First-principles data

[PBEsol ΔSCF on r²SCAN+rVV10 geometries] hydroxylated monoclinic HfO2 (-111) facet with 2.3 terminal OH and 2.3 μ-OH groups per nm², Hf atom (bonded to O and 11 C, and to O of the surface) of intact adsorbed Hf(MeCp)2Me(OMe), surface concentration Γ = 0.76 nm⁻² (remark: its lab check passed, but had no case like this; less sure for a transition metal in a compound): core-level Hf 4f7/2 binding-energy shift (relative to the substrate's own line) = -0.18 eV